DFT results

Compound, Space group, System, Method, Remark, Result
MgCdIn4O8, F-43m, -, DFT (PBEsol), -, enthalpy of formation -1.7 eV atom⁻¹
WMoAl10, P312, "Sn_Al center (site 5 of 5), substituted fraction x = 1/30", DFT (PBEsol), -, substitution energy E_sub 1.1 eV
CdZnO2(11-20) surface, P3m1, slab thickness = 6.7 Å, SevenNet-0 (machine-learned potential), -, specific surface energy 0.6 J/m^2
Hf2ZrSnO8, Pm, -, DFT-LDA, -, CBM effective mass 0.47 m_e
half-Heusler ZrPdSn, -, -, GLLB-SC, -, computed VBM–CBM gap 0.5 eV
SnSi, Imm2, -, DFT (PBEsol), doubtful: it includes the strain energy of another functional's geometry, mixing energy relative to Si and Sn in the I4/mmm structure 102.0 meV per atom
HfZrO4(110) surface, I41/a, slab thickness = 5.4 Å, DFT (PBEsol), -, electron affinity χ 2.4 eV
SnSe2, -, "two-dimensional structure, at an in-plane biaxial strain of +0.5%", HSE06 hybrid DFT, -, electron affinity χ 5.2 eV
ZnSiN2(11-20) surface, P3m1, slab thickness = 4.6 Å, PBEsol+D3(BJ), -, ionization potential (IP) 5.6 eV
In2Ga2AlSb5, Cm, -, MACE-MPA-0 (machine-learned potential), -, enthalpy of formation -0.1 eV atom⁻¹
brucite H2MgO2, P-3m1, "neutral V_O center, cell size N_atoms = 45", HSE06@PBE, -, computed width of the largest electronic gap close to E_F 6.158 eV; computed E_gap (HOMO-LUMO) 6.158 eV
Bi2Se, P-3m1, -, r2SCAN meta-GGA, -, density of states N(E) averaged over approximately E_F ± 0.4 eV 0.561 states/eV per atom
Zr3CN, R-3, -, DFT (PBEsol), -, atomic volume 15 Å³ per atom
LiBiSeTe, Pmn21, "(100) surface, 8.9 Å film", DFT (PBEsol), -, average nearest-neighbor distance 2.775 Å; height difference between the highest and lowest nuclei in the film 7.096 Å; smallest interatomic separation 2.520 Å
HfTi2Fe(110) surface, P4/mmm, slab thickness = 8.4 Å, DFT (PBE), doubtful: it includes the strain energy of another functional's geometry, specific surface energy 1.7 J/m^2
Cd4HgTe5, Imm2, -, PET-OMat-S (machine-learned potential), -, B_0 34 GPa